Formula  Method  Remark  log10 of the reverse rate constant in s⁻¹ at 300 °C, per site at unit coverages
reaction RhCp(CO)* → Rh(Cp)* + CO* on Rh(100)  harmonic transition-state theory on RPBE//rev-vdW-DF2  -  4.5
bond cleavage in Ta(CH3O)4(NH3)* yielding Ta(CH3O)4(NH2)* + H* on ε-TaN(10-11) terminated by N atoms  harmonic transition-state theory on RPBE//rev-vdW-DF2  a bond is so stretched that an adsorbate may be little more than its pieces  -1.6
the reaction Al(CH3)3Cl* + WO2Cl* → Al(CH3)2Cl* + WO2(CH3)Cl* on W(110)  harmonic transition-state theory on rev-vdW-DF2  this method missed its lab check on barriers; only an estimate, as no saddle converged  5.4
surface reaction Al(C2H5)3I* + Cu* → Al(C2H5)2I* + Cu(C2H5)* on θ-CuAl2(101) with a mixed Al/Cu surface termination  harmonic transition-state theory on optB88-vdW//rev-vdW-DF2  the same calculation in rev-vdW-DF2 missed its lab check on barriers; a bond is so stretched that an adsorbate may be little more than its pieces; a lower path, on which other bonds change too, may exist; only an estimate, as no saddle converged  2.5